First-principles data

a collision-limit estimate on r2SCAN-D4//PBE0-D3(BJ) gives the gas-phase reaction BiH2(SH) → BiH2 + SH (remark: not checked against measurements) an upper-limit estimate of log10(k∞ / s⁻¹) at T = 200 °C of -7.6, an upper-limit estimate of log10(k∞ / s⁻¹) at T = 300 °C of -3.3 and an upper-limit estimate of log10(k∞ / s⁻¹) at T = 400 °C of -0.4. a collision-limit estimate on ωB97M-V//PBE0-D3(BJ) gives the gas-phase reaction SnH2 → SnH + H (remark: not checked against measurements; spin-orbit coupling is treated only roughly) an upper-limit estimate of log10(k∞ / s⁻¹) at T = 200 °C of -12.1, an upper-limit estimate of log10(k∞ / s⁻¹) at T = 300 °C of -7.2 and an upper-limit estimate of log10(k∞ / s⁻¹) at T = 400 °C of -3.8. a collision-limit estimate on r2SCAN-D4//PBE0-D3(BJ) gives the gas-phase reaction In(NH2)2(NMe2) → In(NH2)(NMe2) + NH2 (remark: not checked against measurements) an upper-limit estimate of log10(k∞ / s⁻¹) at T = 200 °C of -10.6, an upper-limit estimate of log10(k∞ / s⁻¹) at T = 300 °C of -5.6 and an upper-limit estimate of log10(k∞ / s⁻¹) at T = 400 °C of -2.0. a collision-limit estimate on PBE0-D3(BJ) gives the gas-phase reaction LaCp2(SiH3) → LaCp2 + SiH3 (remark: not checked against measurements) an upper-limit estimate of log10(k∞ / s⁻¹) at T = 200 °C of -10.3, an upper-limit estimate of log10(k∞ / s⁻¹) at T = 300 °C of -5.5 and an upper-limit estimate of log10(k∞ / s⁻¹) at T = 400 °C of -2.2. a collision-limit estimate on CCSD(T)//PBE0-D3(BJ) predicts that the gas-phase reaction Hf(NMe2)2 → Hf(NMe2) + NMe2 (remark: not checked against measurements) has an upper-limit estimate of log10(k∞ / s⁻¹) at T = 200 °C of -24.9, an upper-limit estimate of log10(k∞ / s⁻¹) at T = 300 °C of -17.1 and an upper-limit estimate of log10(k∞ / s⁻¹) at T = 400 °C of -11.7. a collision-limit estimate on ωB97M-V//PBE0-D3(BJ) gives the gas-phase reaction InH2(SiMe3) → InH2 + SiMe3 (remark: not checked against measurements) an upper-limit estimate of log10(k∞ / s⁻¹) at T = 200 °C of -12.1, an upper-limit estimate of log10(k∞ / s⁻¹) at T = 300 °C of -7.0 and an upper-limit estimate of log10(k∞ / s⁻¹) at T = 400 °C of -3.5. a collision-limit estimate on ωB97M-V//PBE0-D3(BJ) predicts that the gas-phase reaction [Sc(SMe)3]2 → 2 Sc(SMe)3 (remark: not checked against measurements) has an upper-limit estimate of log10(k∞ / s⁻¹) at T = 200 °C of -7.4, an upper-limit estimate of log10(k∞ / s⁻¹) at T = 300 °C of -2.4 and an upper-limit estimate of log10(k∞ / s⁻¹) at T = 400 °C of 1.1. a collision-limit estimate on CCSD(T)//PBE0-D3(BJ) predicts that the gas-phase reaction Hf(NH2)4 → Hf(NH2)3 + NH2 (remark: not checked against measurements) has an upper-limit estimate of log10(k∞ / s⁻¹) at T = 200 °C of -30.5, an upper-limit estimate of log10(k∞ / s⁻¹) at T = 300 °C of -22.1 and an upper-limit estimate of log10(k∞ / s⁻¹) at T = 400 °C of -16.2. a collision-limit estimate on r2SCAN-D4//PBE0-D3(BJ) predicts that the gas-phase reaction NbF4(OH) → NbF4 + OH (remark: not checked against measurements) has an upper-limit estimate of log10(k∞ / s⁻¹) at T = 200 °C of -29.3, an upper-limit estimate of log10(k∞ / s⁻¹) at T = 300 °C of -21.1 and an upper-limit estimate of log10(k∞ / s⁻¹) at T = 400 °C of -15.3. a collision-limit estimate on r2SCAN-D4//PBE0-D3(BJ) gives the gas-phase reaction PMe2(NEtMe) → PMe2 + NEtMe (remark: not checked against measurements) an upper-limit estimate of log10(k∞ / s⁻¹) at T = 200 °C of -8.2, an upper-limit estimate of log10(k∞ / s⁻¹) at T = 300 °C of -3.3 and an upper-limit estimate of log10(k∞ / s⁻¹) at T = 400 °C of 0.1. a collision-limit estimate on PBE0-D3(BJ) gives the gas-phase reaction WCl5(NiPr2) → WCl5 + NiPr2 (remark: not checked against measurements; spin-orbit coupling is treated only roughly) an upper-limit estimate of log10(k∞ / s⁻¹) at T = 200 °C of 2.3, an upper-limit estimate of log10(k∞ / s⁻¹) at T = 300 °C of 5.5 and an upper-limit estimate of log10(k∞ / s⁻¹) at T = 400 °C of 7.7. a collision-limit estimate on PBE0-D3(BJ) gives the gas-phase reaction PbMe → Pb + Me (remark: not checked against measurements; spin-orbit coupling is treated only roughly) an upper-limit estimate of log10(k∞ / s⁻¹) at T = 200 °C of -0.6, an upper-limit estimate of log10(k∞ / s⁻¹) at T = 300 °C of 2.2 and an upper-limit estimate of log10(k∞ / s⁻¹) at T = 400 °C of 4.1. a collision-limit estimate on ωB97M-V//PBE0-D3(BJ) predicts that the gas-phase reaction NbCl4(OH) → NbCl4 + OH (remark: not checked against measurements) has an upper-limit estimate of log10(k∞ / s⁻¹) at T = 200 °C of -18.8, an upper-limit estimate of log10(k∞ / s⁻¹) at T = 300 °C of -12.4 and an upper-limit estimate of log10(k∞ / s⁻¹) at T = 400 °C of -8.0. a collision-limit estimate on ωB97M(2)//PBE0-D3(BJ) predicts that the gas-phase reaction Ge(hmds)2 → Ge(hmds) + hmds (hmds: bis(trimethylsilyl)amido) (remark: not checked against measurements) has an upper-limit estimate of log10(k∞ / s⁻¹) at T = 200 °C of -16.5, an upper-limit estimate of log10(k∞ / s⁻¹) at T = 300 °C of -9.7 and an upper-limit estimate of log10(k∞ / s⁻¹) at T = 400 °C of -4.9. a collision-limit estimate on CCSD(T)//PBE0-D3(BJ) predicts that the gas-phase reaction SiH3(OSiH3) → SiH2(OSiH3) + H (remark: not checked against measurements) has an upper-limit estimate of log10(k∞ / s⁻¹) at T = 200 °C of -25.7, an upper-limit estimate of log10(k∞ / s⁻¹) at T = 300 °C of -18.1 and an upper-limit estimate of log10(k∞ / s⁻¹) at T = 400 °C of -12.8. a collision-limit estimate on CCSD(T)//PBE0-D3(BJ) gives the gas-phase reaction WCl5(NMe2) → WCl4(NMe2) + Cl (remark: not checked against measurements) an upper-limit estimate of log10(k∞ / s⁻¹) at T = 200 °C of -6.4, an upper-limit estimate of log10(k∞ / s⁻¹) at T = 300 °C of -2.3 and an upper-limit estimate of log10(k∞ / s⁻¹) at T = 400 °C of 0.6.